r²SCAN, from the optical spectrum gives TlLu₂Te₆ (I4/mmm, tetragonal) a plasma energy of the free electrons of 5.83 eV.
PBEsol, from the optical spectrum predicts that BaPd2Al2 (I4/mmm) (wavelength: 633, thickness: 10) has a plasma energy of the free electrons of 5.13 eV.